diplatinum silicide (Pt$_{2}$Si) (No. 139), +1.2% biaxial strain in the (100) plane by BLYP => computed electronic band gap 0.00 eV
AgGaY$_{2}$ (No. 225) by r2SCAN meta-GGA => density 6.293 g/cm^3, average nearest-neighbor distance 3.123 Å, length of lattice vector a 7.212 Å, mean bond length between the Ga site and its 8 nearest neighbours 3.123 Å
Na2SiN2 (C2/m) by r2SCAN meta-GGA (remark: doubtful) => static k value 7.9
Mg$_{2}$CaNP (No. 123) by DFT (PBEsol) (remark: doubtful: the gap is so narrow that the bands may be inverted) => average electron effective mass 0.05 m_e